Computed values

Crystal & Space group & System & Theory & Local magnetic moment on Zr [μB] & Ω_rel [Å3] & Minimum Zr-Cu distance [Å] & Minimum Zr-Al distance [Å] \\
\hline
copper dialuminide & I4/mcm, tetragonal & Zr-on-Cu substitution (ZrCu) & r²SCAN & 0.0 & 20.4 & 2.61 & 2.64 \\